{"formula": "TiVMo2O6", "sg": "R3", "case": "+3.6% biaxial strain in the (0001) plane, other dimensions held", "xc": "DFT (PBEsol)", "remark": "doubtful: it relaxed to a cell whose proportions differ from the given one's by over 8%", "density of states within about 0.2 eV of the Fermi level [states/eV per atom]": 0.487, "spin polarisation near the Fermi level [%]": -54.75, "largest spin moment on one atom [μB]": 1.263, "energy relative to the unstrained cell [meV/atom]": 34.25, "mean in-plane stress, positive in tension [GPa]": 13.77}
{"formula": "WCu3", "sg": "No. 221", "case": "fixed WRu3 cell", "xc": "DFT (PBEsol)", "density of states within about 0.2 eV of the Fermi level [states/eV per atom]": 1.617, "mean Fermi velocity [10⁵ m/s]": 1.939, "spin polarisation near the Fermi level [%]": -30.17, "largest spin moment on one atom [μB]": 0.640, "Drude plasma energy (mean over directions) [eV]": 4.133, "resistivity times mean free path, ρλ (mean over directions) [10⁻¹⁶ Ω m²]": 8.014}
{"formula": "AuCu2Zn", "sg": "No. 119", "xc": "TM", "density of states within about 0.2 eV of the Fermi level [states/eV per atom]": 0.294, "mean Fermi velocity [10⁵ m/s]": 11.03}
{"formula": "Ta5W2", "sg": "No. 166", "xc": "vdW-DF2", "density of states within about 0.2 eV of the Fermi level [states/eV per atom]": 1.075}
{"formula": "WRu3Cu2", "sg": "No. 123", "case": "fixed WPt3Cu2 cell", "xc": "HSE06 hybrid DFT", "density of states within about 0.2 eV of the Fermi level [states/eV per atom]": 1.137}
{"formula": "SrLa2Hg3", "sg": "P4/mmm", "case": "+1.5% shear strain between [100] and [001]", "xc": "HSE06 hybrid DFT", "density of states within about 0.2 eV of the Fermi level [states/eV per atom]": 0.770, "energy relative to the unstrained cell [meV/atom]": 0.403, "shear stress [GPa]": 0.316}
{"formula": "Ca2Pt2Ga", "sg": "No. 71", "xc": "WC", "density of states within about 0.2 eV of the Fermi level [states/eV per atom]": 0.417}
{"formula": "Cd2Fe3Si", "sg": "No. 166", "case": "biaxial ε_∥ = +2.4%, (0001) plane", "xc": "r²SCAN+SOC", "density of states within about 0.2 eV of the Fermi level [states/eV per atom]": 0.487, "largest spin moment on one atom [μB]": 2.664, "largest orbital moment on one atom, in size [μB]": 0.053}
{"formula": "HfFe5", "sg": "No. 216", "case": "2.5 GPa", "xc": "r²SCAN+SOC", "density of states within about 0.2 eV of the Fermi level [states/eV per atom]": 0.377, "largest spin moment on one atom [μB]": 3.040, "largest orbital moment on one atom, in size [μB]": 0.044}
{"formula": "HfTaNbC3", "sg": "Imm2", "xc": "DFT-LDA", "density of states within about 0.2 eV of the Fermi level [states/eV per atom]": 0.300}
{"formula": "Sr2Ga2Al", "sg": "No. 71", "xc": "r2SCAN meta-GGA", "density of states within about 0.2 eV of the Fermi level [states/eV per atom]": 0.600, "Drude plasma energy (mean over directions) [eV]": 3.748, "resistivity times mean free path, ρλ (mean over directions) [10⁻¹⁶ Ω m²]": 19.84}
{"formula": "RuIr2", "sg": "No. 164", "xc": "DFT (PBEsol)", "density of states within about 0.2 eV of the Fermi level [states/eV per atom]": 0.891, "mean Fermi velocity [10⁵ m/s]": 6.530, "Drude plasma energy (mean over directions) [eV]": 9.684, "Drude plasma energy (in the basal plane) [eV]": 10.08, "Drude plasma energy (along c) [eV]": 8.834, "resistivity times mean free path, ρλ (mean over directions) [10⁻¹⁶ Ω m²]": 4.044}
{"formula": "B1 VC", "case": "strained +3.38% in shear between [110] and [001]", "xc": "rVV10", "density of states within about 0.2 eV of the Fermi level [states/eV per atom]": 0.595, "mean Fermi velocity [10⁵ m/s]": 4.457, "energy relative to the unstrained cell [meV/atom]": 5.906, "shear stress [GPa]": 6.167}
{"formula": "MnRh2Ti", "sg": "No. 225", "xc": "optB86b-vdW", "density of states within about 0.2 eV of the Fermi level [states/eV per atom]": 0.362, "mean Fermi velocity [10⁵ m/s]": 3.530, "spin polarisation near the Fermi level [%]": -21.70, "largest spin moment on one atom [μB]": 3.706}
{"formula": "ordered GaTe0.5Se0.5", "sg": "No. 166", "case": "strained +4.5% in shear between [11-20] and [1-100]", "xc": "r2SCAN meta-GGA", "density of states within about 0.2 eV of the Fermi level [states/eV per atom]": 0.401, "mean Fermi velocity [10⁵ m/s]": 9.266, "energy relative to the unstrained cell [meV/atom]": 4.002, "shear stress [GPa]": 1.120}
{"formula": "Sr2Cu", "sg": "No. 58", "case": "fixed Sr2Au cell", "xc": "vdW-DF-C09", "density of states within about 0.2 eV of the Fermi level [states/eV per atom]": 0.581}
{"formula": "IrCu3", "sg": "Pmmm", "xc": "AM05", "density of states within about 0.2 eV of the Fermi level [states/eV per atom]": 0.721, "mean Fermi velocity [10⁵ m/s]": 4.365, "shear modulus (Hill average) [GPa]": 64.35, "Young's modulus (Hill average) [GPa]": 174.8, "Poisson's ratio (Hill average)": 0.359, "longitudinal speed of sound in a polycrystal [km/s]": 4.730}
{"formula": "W2IrRu", "sg": "Cmmm", "xc": "r2SCAN meta-GGA", "density of states within about 0.2 eV of the Fermi level [states/eV per atom]": 0.722, "Drude plasma energy (mean over directions) [eV]": 7.744, "resistivity times mean free path, ρλ (mean over directions) [10⁻¹⁶ Ω m²]": 6.053}
{"formula": "Ta2Mn", "sg": "P21/m", "xc": "r2SCAN meta-GGA", "density of states within about 0.2 eV of the Fermi level [states/eV per atom]": 0.832}
{"formula": "ordered ScTe0.5Se0.5", "sg": "No. 166", "xc": "DFT (PBEsol)", "density of states within about 0.2 eV of the Fermi level [states/eV per atom]": 0.558, "mean Fermi velocity [10⁵ m/s]": 3.343, "shear modulus (Hill average) [GPa]": 37.42, "Young's modulus (Hill average) [GPa]": 96.96, "Drude plasma energy (mean over directions) [eV]": 3.128, "Drude plasma energy (in the basal plane) [eV]": 3.584}
{"formula": "Ba2Pd", "sg": "No. 139", "case": "fixed Sr2Pd cell", "xc": "r²SCAN-L", "density of states within about 0.2 eV of the Fermi level [states/eV per atom]": 0.855, "mean Fermi velocity [10⁵ m/s]": 3.187}
{"formula": "TiAuIn2", "sg": "No. 123", "xc": "MS-PBEl", "density of states within about 0.2 eV of the Fermi level [states/eV per atom]": 0.555, "mean Fermi velocity [10⁵ m/s]": 4.496}
{"formula": "HfNbPd", "sg": "No. 129", "case": "fixed HfNbAg cell", "xc": "r2SCAN meta-GGA", "density of states within about 0.2 eV of the Fermi level [states/eV per atom]": 0.807, "Drude plasma energy (along c) [eV]": 4.029, "resistivity times mean free path, ρλ (mean over directions) [10⁻¹⁶ Ω m²]": 11.88, "resistivity times mean free path, ρλ (in the basal plane) [10⁻¹⁶ Ω m²]": 11.11, "resistivity times mean free path, ρλ (along c) [10⁻¹⁶ Ω m²]": 13.82}
{"formula": "B3AlN3As", "sg": "No. 8", "xc": "N12", "density of states within about 0.2 eV of the Fermi level [states/eV per atom]": 0.067}
{"formula": "Ti", "sg": "No. 70", "xc": "LDA (VWN)", "density of states within about 0.2 eV of the Fermi level [states/eV per atom]": 2.111, "mean Fermi velocity [10⁵ m/s]": 2.338}
{"formula": "ZnZr2N", "sg": "No. 160", "xc": "optB86b-vdW", "density of states within about 0.2 eV of the Fermi level [states/eV per atom]": 0.638, "mean Fermi velocity [10⁵ m/s]": 3.051}
{"formula": "MoPAs", "sg": "No. 36", "case": "-2.25% biaxial (001) strain at constant perpendicular cell length", "xc": "DFT (PBEsol)", "density of states within about 0.2 eV of the Fermi level [states/eV per atom]": 0.158, "energy relative to the unstrained cell [meV/atom]": 22.05, "mean in-plane stress, positive in tension [GPa]": -10.74}
{"formula": "NiPd2Zn", "sg": "Fm-3m", "xc": "DFT (PBEsol)", "density of states within about 0.2 eV of the Fermi level [states/eV per atom]": 1.054, "mean Fermi velocity [10⁵ m/s]": 1.872, "spin polarisation near the Fermi level [%]": -59.57, "shear modulus (Hill average) [GPa]": 48.04, "Young's modulus (Hill average) [GPa]": 132.7, "elastic constant C11 [GPa]": 199.4}
{"formula": "Ti6PdPt", "sg": "No. 200", "case": "+2.25% biaxial (110) strain at constant perpendicular cell length", "xc": "HSE06 hybrid DFT", "density of states within about 0.2 eV of the Fermi level [states/eV per atom]": 0.848, "energy relative to the unstrained cell [meV/atom]": 16.61, "mean in-plane stress, positive in tension [GPa]": 7.060}
{"formula": "PtNiGeSi", "sg": "Pmm2", "case": "at 7.5 GPa", "xc": "HSEsol", "density of states within about 0.2 eV of the Fermi level [states/eV per atom]": 0.168, "mean Fermi velocity [10⁵ m/s]": 7.934}
{"formula": "anti-CdI2-type Ti2O", "case": "strained +3% in shear between [11-20] and [1-100]", "xc": "GFN1-xTB (tight binding)", "density of states within about 0.2 eV of the Fermi level [states/eV per atom]": 2.281, "mean Fermi velocity [10⁵ m/s]": 0.796, "energy relative to the unstrained cell [meV/atom]": 2.264, "shear stress [GPa]": 1.979}
{"formula": "Nb2N", "sg": "No. 136", "xc": "r2SCAN meta-GGA", "density of states within about 0.2 eV of the Fermi level [states/eV per atom]": 0.701}